{"formula": "ZnGaInO₄", "sg": "P2/m", "case": "(Sn_Ga–v_O) defect complex, no cation disorder, O site with first shell of 2 Ga + 2 Zn at mean distance 1.99 Å, net spin moment 1 μB in charge state +2 and 0 μB in charge state +1", "xc": "DD-r²SCAN", "remark": "one charge is never the lowest (negative U); the pair isn't bound at some charges; such barriers missed their lab check, and real ones can be far lower", "E_b,n (classical, CC diagram, q = +2 before capture) [eV]": 0.47, "activation barrier for capture of an electron at charge +2, Marcus model [eV]": 0.41, "classical barrier for hole capture at charge state +1 (configuration-coordinate diagram) [eV]": 0.09, "Marcus barrier for hole capture in charge state +1 [eV]": 0.07}